BiSr4Te2Br in I4/mmm / r2SCAN / lattice constant a: 6.671 Å / lattice constant c: 13.49 Å
MgYSn2 in P4/mmm / HISS / density of states within about 0.4 eV of the Fermi level: 0.415 states/eV per atom
WNbTa6C8 in Immm, neutral Nb-on-Ta antisite (Nb_{Ta}) (site 2 of 3), 32-site supercell, all Δμ = 0 relative to the elemental phases / TM (remark: doubtful: it includes the strain energy of another functional's geometry) / formation energy: 0.02 eV
Mo2VCsO8 in P-3m1, (10-10) facet, 14.7 Å slab / HISS / ionization potential: 6.32 eV
Au3RuIr4Ca4 in P2/m / r2SCAN / theoretical band gap: 0.00 eV
Sn3Ge2Si7 in Pm, P dopant on a Ge site (P_{Ge}) (next to 3 Si and 1 Sn), sublattice concentration 1/8 / HSE06 / theoretical widest gap near the Fermi level: 0.697 eV / theoretical gap between filled and empty levels: 0.000 eV
RuMnBaP2 in I-4m2, (100) facet, 7.8 Å slab / r2SCAN / magnetic moment: 0.59 μB/atom
Pd6TeSe7 in Cm / rVV10 / volume: 21.2 Å³/atom
Al5Co2 in P6_3/mmc, Ni dopant on a Co site (Ni_{Co}) (6-fold site), sublattice concentration 1/8 / r2SCAN / substitution energy: -0.22 eV
AlHf2 in I4/mcm, (100) facet, 16.9 Å slab / HSE06 / work function: 3.21 eV
HgCu2GeSSe3 in Cm, (010) facet, 8.0 Å slab / r²SCAN+D3(BJ)-ATM+SOC (remark: doubtful: it includes the strain energy of another functional's geometry) / surface energy: 0.57 J/m2
Sc4CS3 in I4/mmm, (100) facet, 7.6 Å slab / HSE06 (remark: doubtful: it includes the strain energy of another functional's geometry) / surface energy: 0.61 J/m2
KIrF6 in R-3m, (11-20) surface, 3.8 Å film / HISS / theoretical band gap: 3.03 eV
SrCd2Ge2 in I4/mmm / PBEsol / formation energy: -0.34 eV/atom
Cr2TaZrO8 in Cmmm, neutral O vacancy (V_{O}) (next to 2 Cr and 1 Zr), periodic cell with 24 atoms / PBEsol+DMFT / largest lasting moment of a d shell in the paramagnet: 2.915 μB / largest instantaneous moment of a d shell: 3.059 μB
InScMgCa in F-43m, Hf dopant on a Sc site (Hf_{Sc}), sublattice concentration 1/8 / SOGGA (remark: doubtful: it includes the strain energy of another functional's geometry) / substitution energy: 1.11 eV